Computed values

Q: What does DFT (LDA) give for TiNiTaCo₆Al₃ in #25 (remark: doubtful: it includes the strain energy of another functional's geometry)?
A: The energy of mixing from Ti2TaCo6Al3 and Ni2TaCo6Al3 in the Pmm2 structure is -8.295 meV/atom.